## CaPt3Al2 (P6/mmm)
r2SCAN meta-GGA results
Fermi-level DOS including spin-orbit effects: 0.20 per eV per atom
cohesive energy per atom with spin-orbit coupling (SOC): 5.21 eV/atom

## MgPt6Zn5 (Immm)
r2SCAN meta-GGA results
Fermi-level DOS including spin-orbit effects: 0.23 per eV per atom
cohesive energy per atom with spin-orbit coupling (SOC): 3.98 eV/atom